Q: What does DFT-r2SCAN give for Au2Ba2Pd (Cmcm)?
A: The shear modulus is 16 GPa and the Young's modulus is 43 GPa.

Task: estimate the DFT-r2SCAN result for the (001) surface of Rb6Mg2O5 (P42/mnm).
Answer: semilocal ionisation energy 1.86 eV and semilocal electron affinity -0.15 eV

Task: estimate the r2SCAN+rVV10 result for Se3Y2 (C2/m).
Answer: volume 28.4 Å³/atom

Q: What does r2SCAN+rVV10 give for SbScSe3(11-20) (R3m)?
A: The surface energy is 0.72 J/m2.

Task: estimate the DD-RSH-CAM with spin-orbit coupling result for HgLi2O4Si (I-42m).
Answer: calculated excess of the least direct gap over the band gap by DD-RSH-CAM 1.14 eV

Task: estimate the RPBE result for N3Sc2Ti(10-12) (P-3m1).
Answer: adsorption energy of O by RPBE 0.02 eV

Q: What does r2SCAN+rVV10 give for Co2Ga2Rh3Te8 (P-3m1)?
A: The bulk modulus is 53 GPa.

Q: What does DFT-r2SCAN give for La2Tl (P-6m2)?
A: The volume is 33.2 Å³/atom.